| Compound | Space group | Case | Functional | Remark | Result |
|---|---|---|---|---|---|
| tetragonal Na$_{2}$LiTaS$_{4}$ | P-42m, No. 111 | Mo-for-Ta substitution, 1/4 substitution | r²SCAN | - | energy of substitution 2.42 eV |
| Rh2NiAl | P4/mmm | Si substituting for Al, 1 in 8 | GGA-PBEsol | - | a 4.073 Å; unit-cell edge length c 3.017 Å; doped-site bond distance d$_{avg}$, averaged over the 8 nearest neighbours 2.482 Å; relative variation of the volume per atom -0.356 % |
| hexagonal CmCl$_{3}$(10-10) slab | P6$_{3}$/m, No. 176 | 6.4 Å thick film | HSE | doubtful: it includes the strain energy of another functional's geometry | surface energy γ 0.07 J m⁻² |
| RuOs2P12 | P-1 | - | HSE | - | optical transition energy (median) 5.128 eV |
| NaBC | P63/mmc | (11-20) surface, 8.4 Å film | HSE | - | CBM depth below vacuum 1.39 eV |
| RhZn | - | (110) film, about 10 Å thick, with Ag for the outermost Rh | GGA-PBEsol | - | average distance from each atom to its closest neighbor 2.560 Å; out-of-plane distance between the outermost atoms 8.587 Å; nearest-neighbour separation between a substitutional atom and the host film 2.575 Å |
| tetragonal Ca$_{2}$Cu$_{3}$AlGe$_{4}$ | P-4m2, No. 115 | neutral Cu on the Ge site (site 1 of 3), 30 atoms per supercell, pure elements as reference | optPBE-vdW | doubtful: it includes the strain energy of another functional's geometry | formation enthalpy 0.14 eV |
| monoclinic WP$_{4}$(001) slab | C2/c, No. 15 | 8.1 Å thick film | HSE | - | average DOS within approximately ±0.2 eV of the Fermi level 0.335 states/eV per atom |